gas-phase reaction CH3CHNH → CH2CHNH + H | ωB97M(2)//PBE0-D3(BJ) (remark: not checked against measurements) | 298 K enthalpy of reaction 387.3 kJ mol⁻¹
Y2BiO2 (I4/mmm), r2SCAN structure | LAK + Boltzmann transport with a constant mean free path (remark: the same calculation in r2SCAN missed its lab check; may not be converged; so anisotropic that a polycrystal's value can lie far from the mean; numerically unsure, as it hardly conducts in one direction) | Hall carrier density at 295 K from the absolute value of the average Hall coefficient 2.20 ×10²² cm⁻³